First-principles data

formula, symmetry, system, method, remark, result
Co-Ag-Cu compound CoAgCu5, I4mm, "neutral vacant Ag site, 35-atom host supercell", r2SCAN meta-GGA, -, mean outward NN displacement Δr around the defect -0.082 Å; largest displacement magnitude among host-lattice atoms 0.281 Å
Nb2CSb, R-3m, "neutral Sb vacancy, 28-atom cell", r2SCAN meta-GGA, -, mean outward NN displacement Δr around the defect -0.029 Å; largest displacement magnitude among host-lattice atoms 0.052 Å
SrAl2S4 (strontium thioaluminate), Cccm, "neutral antisite Sr on the Al sublattice, 28-atom host supercell", r2SCAN meta-GGA, -, mean outward NN displacement Δr around the defect 0.315 Å; largest displacement magnitude among host-lattice atoms 0.968 Å
ScGeSe, P4/nmm, "neutral vacant Se site, 24-atom host supercell", r2SCAN meta-GGA, -, mean outward NN displacement Δr around the defect 0.163 Å; largest displacement magnitude among host-lattice atoms 0.184 Å
FeCoHfSi2, I-4m2, "neutral Co-on-Fe antisite, 25-atom cell", r2SCAN meta-GGA, -, mean outward NN displacement Δr around the defect 0.009 Å; largest displacement magnitude among host-lattice atoms 0.023 Å
Hf-Co-In compound HfCoIn5, P4/mmm, "neutral vacant Co site, 28-atom host supercell", r2SCAN meta-GGA, -, mean outward NN displacement Δr around the defect -0.038 Å; largest displacement magnitude among host-lattice atoms 0.039 Å
barium indium antimonide (BaIn2Sb), P4mm, "neutral antisite In on the Ba sublattice, 32-atom host supercell", r2SCAN meta-GGA, -, mean outward NN displacement Δr around the defect 0.003 Å; largest displacement magnitude among host-lattice atoms 0.082 Å
Ta-Ru-Co-Zn compound TaRuCoZn, F-43m, "neutral vacant Ru site, 32-atom host supercell", r2SCAN meta-GGA, -, mean outward NN displacement Δr around the defect -0.096 Å; largest displacement magnitude among host-lattice atoms 0.102 Å
BaIr, P63/mmc, "neutral Ir vacancy, 32-atom cell", r2SCAN meta-GGA, -, mean outward NN displacement Δr around the defect -0.023 Å; largest displacement magnitude among host-lattice atoms 0.040 Å
Pt-Pd-Cu compound PtPd2Cu9, P4/mmm, "neutral vacant Cu site (site 1 of 4), 48-atom host supercell", r2SCAN meta-GGA, -, mean outward NN displacement Δr around the defect -0.026 Å; largest displacement magnitude among host-lattice atoms 0.036 Å
Nb-W-Mo-Co compound NbW2Mo3Co7, R3m, "neutral vacant Co site (next to 5 Co, 4 Mo and 3 W), 52-atom host supercell", r2SCAN meta-GGA, -, mean outward NN displacement Δr around the defect -0.043 Å; largest displacement magnitude among host-lattice atoms 0.095 Å
magnesium zirconium indium carbide (MgZr4InC2), P-6m2, "neutral vacant Mg site, 32-atom host supercell", r2SCAN meta-GGA, -, mean outward NN displacement Δr around the defect 0.004 Å; largest displacement magnitude among host-lattice atoms 0.065 Å
Sr2Pd6BSi, C2/m, "neutral vacant Sr site, 30-atom host supercell", r2SCAN meta-GGA, -, mean outward NN displacement Δr around the defect -0.028 Å; largest displacement magnitude among host-lattice atoms 0.251 Å
copper bismuth oxide (Cu7BiO12), Im-3, "neutral vacant O site, 40-atom host supercell", r2SCAN meta-GGA, -, mean outward NN displacement Δr around the defect 0.030 Å; largest displacement magnitude among host-lattice atoms 0.157 Å
Sc-Au-Ga compound Sc4AuGa3, Pmm2, "neutral vacant Sc site (next to 1 Au and 6 Ga), 32-atom host supercell", r2SCAN meta-GGA, -, mean outward NN displacement Δr around the defect -0.081 Å; largest displacement magnitude among host-lattice atoms 0.181 Å
Li2CrO2F, P-3m1, "neutral vacant F site, 24-atom host supercell", HSE06 hybrid DFT, not the ground state, mean outward NN displacement Δr around the defect 0.050 Å; largest displacement magnitude among host-lattice atoms 0.050 Å
BaPtAl2, R3m, "neutral Al vacancy (site 1 of 2), 32-atom cell", r2SCAN meta-GGA, -, mean outward NN displacement Δr around the defect -0.089 Å; largest displacement magnitude among host-lattice atoms 0.278 Å
FeCoNiAl, F-43m, "neutral Ni-on-Al antisite, 32-atom cell", r2SCAN meta-GGA, -, mean outward NN displacement Δr around the defect 0.011 Å; largest displacement magnitude among host-lattice atoms 0.043 Å
TaSn2S4Se2, P-3m1, "neutral vacant Ta site, 36-atom host supercell", r2SCAN+D3(BJ), -, mean outward NN displacement Δr around the defect 0.033 Å; largest displacement magnitude among host-lattice atoms 0.266 Å
Sr-Zn-Ga compound SrZn3Ga, I4mm, "neutral vacant Sr site, 25-atom host supercell", r2SCAN meta-GGA, -, mean outward NN displacement Δr around the defect -0.044 Å; largest displacement magnitude among host-lattice atoms 0.359 Å
copper manganese zirconium sulfide (CuMnZrS4), Imma, "neutral antisite Cu on the Zr sublattice, 28-atom host supercell", r2SCAN meta-GGA, -, mean outward NN displacement Δr around the defect -0.088 Å; largest displacement magnitude among host-lattice atoms 0.129 Å
Ag5InSn, P4/mmm, "neutral Sn-on-Ag antisite (12-fold site), 28-atom cell", r2SCAN meta-GGA, -, mean outward NN displacement Δr around the defect 0.047 Å; largest displacement magnitude among host-lattice atoms 0.061 Å
Cd2ZnS2Se, P3m1, "neutral Cd vacancy (next to 1 S and 3 Se), 24-atom cell", r2SCAN meta-GGA, -, mean outward NN displacement Δr around the defect -0.229 Å; largest displacement magnitude among host-lattice atoms 0.252 Å
Ag-Cu-In compound Ag8CuIn3, P3m1, "neutral vacant Ag site (site 6 of 8), 48-atom host supercell", r2SCAN meta-GGA, -, mean outward NN displacement Δr around the defect -0.045 Å